Computed values

## Gd3NbO7 (space group No. 62)
r2SCAN results
distance to the convex hull: 6 meV/atom
energy of cohesion: 7.04 eV per atom
volumetric mass density: 7.46 g/cm^3

## itsiite (Ba2CaSi4B2O14)
r2SCAN results
magnitude of C_Q(B): 0.323 MHz
highest B NQR frequency: 0.171 MHz

## C30H26MnN4O4S2 (space group P-1)
HSE06 results
calculated E_gap: 2.41 eV

## MgZnAl (space group P-62m)
r2SCAN results
ε″ (interband, 3 eV): 12
ε″ (interband, 5 eV): 2.2